{"compound": "TaPF", "space_group": "P3m1", "system": "+1% uniaxial strain along [1-100]", "method": "PBE+D3(BJ)", "density of states N(E) averaged over approximately EF ± 0.2 eV [states/eV per atom]": 0.648, "mean Fermi velocity ⟨vF⟩ [10⁵ m/s]": 3.740, "strain energy [meV atom⁻¹]": 0.703, "uniaxial stress σ (positive in tension) [GPa]": 1.391}
{"compound": "PtZr", "space_group": "Cmcm, orthorhombic", "method": "DFT (PBE)", "density of states N(E) averaged over approximately EF ± 0.2 eV [states/eV per atom]": 0.464, "mean Fermi velocity ⟨vF⟩ [10⁵ m/s]": 4.242}
{"compound": "LaMnZn₂", "space_group": "P4/mmm, tetragonal", "system": "-2.25% biaxial strain in the (001) plane", "method": "DFT (r2SCAN)", "density of states N(E) averaged over approximately EF ± 0.2 eV [states/eV per atom]": 0.645, "mean Fermi velocity ⟨vF⟩ [10⁵ m/s]": 4.658, "spin polarization near the Fermi level [%]": -1.06, "highest spin moment of any atom [μ_B]": 3.740}
{"compound": "ZrTi2PtSi4", "space_group": "Pm", "method": "DFT (PBE)", "density of states N(E) averaged over approximately EF ± 0.2 eV [states/eV per atom]": 0.577}